Simulation summary

crystal	symmetry	case	method	remark	result
ZnHg2S3	Cc, #9	-	r2SCAN	-	volumetric mass density 6.580 g/cm^3; average nearest-neighbour interatomic distance 2.411 Å; lattice parameter along the a axis 7.017 Å; cell parameter along the b axis 12.24 Å; cell parameter along the c axis 6.994 Å; conventional unit-cell parameter β 109.0 degrees
YPd2Bi	P4/mmm	P4/mmm order with 67% unlike pairs	SevenNet-0 (machine-learned potential)	-	energy relative to the ordered Fm-3m structure 56.77 meV/atom
Hf3Zr3CoSb2	P-62m, #189	-	r2SCAN	-	formation enthalpy -0.6 eV per atom
Sr6Ca6SnSi5	P-6, #174	-1.5% (0001) biaxial strain	PET-MAD-S 1.6+D3(BJ) (machine-learned potential)	-	strain energy per atom 3.581 meV/atom; average in-plane normal stress (+ tensile, − compressive) -1.296 GPa
Bi2FeScO6	P4/mmm, #123	-	MACE-MPA-0 (machine-learned potential)	-	lowest optical-branch frequency at the BZ center (negative for an imaginary mode) -287.1 cm⁻¹
FeIr4In3	P4/mmm, #123	+2.4% (001) biaxial strain	HSE06	-	electronic density of states near the Fermi level (within about 0.2 eV) 0.257 states/eV per atom; spin polarisation of the electronic states near the Fermi level -23.38 %; max. atomic spin moment ms 3.754 μB
A15 Nb3Au	-	(111) biaxial strain, ε∥ = +3%, ε⊥ = 0	r2SCAN	doubtful	strain energy per atom 36.81 meV/atom
AgPbSeF	P4/nmm, #129	+1% (001) biaxial strain	r2SCAN	-	theoretical band gap Eg 1.5 eV
Mg2ZrTaN4	P2/m, #10	-	MGGAC	-	electronic density of states near the Fermi level (within about 0.4 eV) 0.202 states/eV per atom
SrMg2Ti2O7	P1, #1	-	SevenNet-0 (machine-learned potential)	-	bulk modulus 119 GPa
CuIn5S4Se4	P-42m, #111	-	OFR2	-	V/N 26 A^3/atom
KTlO	C2/m, #12	-	PBEsol	-	directionally averaged hole effective mass (harmonic mean) 1.513 m₀